Calculated properties

crystal	space group	case	functional	remark	conduction band minimum below the vacuum level [eV]
Ge3Si	P21/m	(010) surface, 11.8 Å film, hydrogen-capped	r2SCAN	-	3.3
PbCdSnS3 (11-20) surface	P3m1	8.1 Å thick	HSE06	-	3.0
ordered Cd0.6Zn0.4Se0.2Te0.8 (11-20) surface	R3m	4.4 Å thick	PBEsol	-	3.4
Tl4ZrTe4 (1 1 0) surface	C2/m	12.1 Å thick	LDA	-	3.9
Ca2Zr3O8 (1 0 0) surface	C2/m	15.7 Å thick	r2SCAN	-	0.4
Sr2Cu2CoO2S2 (1 0 0) surface	I4/mmm	7.6 Å thick	HSE06	doubtful	2.8
Pb4SnSe4Te (11-20) surface	R-3m	6.5 Å thick	r2SCAN	-	4.0
Cu2HgSiS3Se	Cm	(010) surface, 7.8 Å film	MS0	-	4.4
Ag2CrGaF8 (0 1 0) surface	Cmmm	7.6 Å thick	PBEsol	-	4.8
CsKPdH2 (1 1 0) surface	I4mm	12.0 Å thick	r2SCAN	-	1.3
CsAuTe2Se (1 1 0) surface	C2/c	11.6 Å thick	LDA	-	3.7
SbTeCl	P3m1	2D sheet, number of layers: 1	TASK	doubtful	4.6